First-principles data

According to r2SCAN, MgHfPt2 in Fm-3m, No. 225 has a real permittivity ε′ at 633 nm of -8.0 and an imaginary part of the dielectric constant at a wavelength of 633 nm of 4.2.

At the r2SCAN level, TaCo3Ga2 in P-3m1 shows a real permittivity ε′ at 633 nm of 13 and an imaginary part of the dielectric constant at a wavelength of 633 nm of 21.

At the r2SCAN+rVV10 level, AgCuScSe3 in Cmcm, No. 63 shows a real permittivity ε′ at 633 nm of 7.6 and an imaginary part of the dielectric constant at a wavelength of 633 nm of 2.7.

According to r2SCAN, hexagonal ZrP in P63/mmc has a real permittivity ε′ at 633 nm of -2.7 and an imaginary part of the dielectric constant at a wavelength of 633 nm of 20.

According to r2SCAN, Sc3PdAu2 in P4/mmm, No. 123 has a real permittivity ε′ at 633 nm of -4.0 and an imaginary part of the dielectric constant at a wavelength of 633 nm of 5.1.

According to r2SCAN, HfCrSi in P-62m has a real permittivity ε′ at 633 nm of 5.0 and an imaginary part of the dielectric constant at a wavelength of 633 nm of 24.

According to r2SCAN, BaIn11Ga in C2/m, No. 12 has a real permittivity ε′ at 633 nm of -32 and an imaginary part of the dielectric constant at a wavelength of 633 nm of 23.

At the r2SCAN level, La5Sn3O in P63/mcm, No. 193 shows a real permittivity ε′ at 633 nm of 9.3 and an imaginary part of the dielectric constant at a wavelength of 633 nm of 14.

According to r2SCAN, Hf2ZrPd4Si4 in Immm, No. 71 has a real permittivity ε′ at 633 nm of 4.7 and an imaginary part of the dielectric constant at a wavelength of 633 nm of 19.

According to r2SCAN, Sr3Ga2Ge4 in C2/m has a real permittivity ε′ at 633 nm of 11 and an imaginary part of the dielectric constant at a wavelength of 633 nm of 10.

According to r2SCAN, Sc5Pt6In in Immm, No. 71 has a real permittivity ε′ at 633 nm of -6.8 and an imaginary part of the dielectric constant at a wavelength of 633 nm of 7.7.

According to r2SCAN, TiMnAl2 in P4/mmm, No. 123 has a real permittivity ε′ at 633 nm of -0.96 and an imaginary part of the dielectric constant at a wavelength of 633 nm of 16.

At the r2SCAN level, CaCu3Ga2 in Cmcm, No. 63 shows a real permittivity ε′ at 633 nm of -11 and an imaginary part of the dielectric constant at a wavelength of 633 nm of 20.

According to r2SCAN, LiGd2Ru in Fm-3m, No. 225 has a real permittivity ε′ at 633 nm of 0.87 and an imaginary part of the dielectric constant at a wavelength of 633 nm of 17.

At the r2SCAN level, Ti4TaC5 in I4/m shows a real permittivity ε′ at 633 nm of 12 and an imaginary part of the dielectric constant at a wavelength of 633 nm of 16.

At the r2SCAN level, Ba4CaInAl5 in P-6m2, No. 187 shows a real permittivity ε′ at 633 nm of -1.0 and an imaginary part of the dielectric constant at a wavelength of 633 nm of 17.